Computed values

Q: What does HSE06-D3(BJ)//r2SCAN+rVV10 with a CCSD(T) cluster correction give for the etch step (*O)2SiF2 + HF(g) + MeOH(g) → (*O)SiF3 + *OH + CH3OH(g) (HF breaking the Si-O back bond, with MeOH as the proton's relay; once the site has reacted with 1 HF) on amorphous SiO2 with 4.1 OH per nm² (at the Si that starts bonded to F at 1.57, F at 1.58, O at 1.60 and O at 1.61 Å, whose 1.61 Å bond breaks, 1.45 nm² cell) (remark: r2SCAN+rVV10 missed its lab check on barriers; a higher saddle may lie on the way; one patch of a glass that a learned potential made; one site of one small amorphous model; the surface is metastable, as it has a lower form)?
A: The activation barrier (from the adsorbed state) is 0.61 eV, the transition-state energy (relative to the separated reactants) is -0.86 eV, the reverse barrier (from an intermediate) is 0.23 eV and the overall barrier (largest rise from any state to a later one, desorption included) is 0.90 eV.